| Crystal | Space group | Functional | M_tot [μB per formula unit] | μ_0M_s [T] |
|---|---|---|---|---|
| triclinic Rb4CmF10 | No. 2 | r2SCAN meta-GGA | 4 | 0.16 |